Computed values

trigonal iridium ditelluride by r2SCAN+D4 → mass that the first step takes up as O2 21.5 %
HoHg2 (space group P-62m) by PBEsol → formation energy -0.5 eV per atom